We ran DFT (PBEsol) on RbK2H2F (#139) (+0.75% biaxial strain in the (001) plane) (remark: without LO-TO splitting) and found that its maximum zone-center phonon frequency (no LO-TO splitting) is 743 cm⁻¹.

When Ga5PAsSb3 (#160) is calculated with DFT (PBEsol) (remark: without LO-TO splitting), the maximum zone-center phonon frequency (no LO-TO splitting) is 342 cm⁻¹.

We ran DFT (PBEsol) on TlInS (#63) (-0.8% biaxial strain in the (001) plane) (remark: without LO-TO splitting) and found that its maximum zone-center phonon frequency (no LO-TO splitting) is 208 cm⁻¹.

When Hf4BN (Cmmm) is calculated with DFT (PBEsol) (remark: without LO-TO splitting), the maximum zone-center phonon frequency (no LO-TO splitting) is 625 cm⁻¹.

We ran DFT (PBEsol) on Nb2Pd (#69) (remark: without LO-TO splitting) and found that its maximum zone-center phonon frequency (no LO-TO splitting) is 233 cm⁻¹.

When V4GeSiN2 (#187) is calculated with PET-OMAD-S (machine-learned potential) (remark: without LO-TO splitting), the maximum zone-center phonon frequency (no LO-TO splitting) is 616 cm⁻¹.

We ran rVV10 on VTe2 (vanadium(IV) telluride) (#164) (+1.2% shear strain between [1-100] and [0001]) (remark: without LO-TO splitting) and found that its maximum zone-center phonon frequency (no LO-TO splitting) is 248 cm⁻¹.

When As4Se3Te3 (#8) (-1% biaxial strain in the (100) plane) is calculated with PET-OMAD-S+D3(BJ) (machine-learned potential) (remark: without LO-TO splitting), the maximum zone-center phonon frequency (no LO-TO splitting) is 225 cm⁻¹.

We ran DFT (PBEsol) on BaMg3La2 (#123) (remark: without LO-TO splitting) and found that its maximum zone-center phonon frequency (no LO-TO splitting) is 202 cm⁻¹.

When CaAg2Ge2 (#139) is calculated with WC (remark: without LO-TO splitting), the maximum zone-center phonon frequency (no LO-TO splitting) is 273 cm⁻¹.

We ran DFT (r2SCAN) on HfZrRu2Sb2 (#115) (+2.4% uniaxial strain along [110]) (remark: without LO-TO splitting) and found that its maximum zone-center phonon frequency (no LO-TO splitting) is 204 cm⁻¹.

We ran DFT (PBEsol) on W3VCN (Imm2) (+3% biaxial strain in the (010) plane) (remark: without LO-TO splitting) and found that its maximum zone-center phonon frequency (no LO-TO splitting) is 691 cm⁻¹.

When Hg2Cd2Se3Te (#6) (+1.5% biaxial strain in the (100) plane) is calculated with DFT (r2SCAN) (remark: without LO-TO splitting), the maximum zone-center phonon frequency (no LO-TO splitting) is 179 cm⁻¹.

When Cs2YbCl4 (#139) (-0.75% biaxial strain in the (001) plane) is calculated with DFT (LDA) (remark: without LO-TO splitting), the maximum zone-center phonon frequency (no LO-TO splitting) is 290 cm⁻¹.

We ran DFT (PBEsol) on L10 AuCu (+1% uniaxial strain along [110]) (remark: without LO-TO splitting) and found that its maximum zone-center phonon frequency (no LO-TO splitting) is 204 cm⁻¹.

We ran DFT (LDA) on rock-salt magnesium selenide (#225) (-3% uniaxial strain along [111]) (remark: without LO-TO splitting) and found that its maximum zone-center phonon frequency (no LO-TO splitting) is 211 cm⁻¹.